First-principles data

Formula  Functional  Remark  Result
AlGaAs (81.25% Al)–AlGaAs (43.75% Al) heterointerface, strained to Al0.4375Ga0.5625As (001)  HSE06 + SOC  -  electron barrier from the first layer into the second 0.154 eV; hole barrier from the first layer into the second -0.221 eV; computed first layer's gap 1.977 eV; computed second layer's gap 1.910 eV
K0.5Na0.5NbO3/SrHf0.5Ge0.5O3 on KTa0.25Sb0.75O3(001)  a dielectric-dependent hybrid + SOC  this method failed a lab check: barrier for electrons  electron barrier from the first layer into the second 3.657 eV